Computed values

compound  system  theory  remark  areal density of contacts from the film's La to the electrode's Pt [per nm²]  shortest length of contacts from the film's La to the electrode's Pt [Å]  mean length of contacts from the film's La to the electrode's Pt [Å]
metal-ferroelectric-metal stack of (001)-oriented P4mm PbTiO3 and Pt(001) electrodes at zero bias  17 cation planes thick, ending in PbO, fcc Pt strained to fit the film, abrupt single-domain model, with La in place of all the outermost cations at its top interface, polarized toward the top interface, at the interface that the polarization points toward  r2SCAN+rVV10  not checked against measurements  26.6  3.04  3.06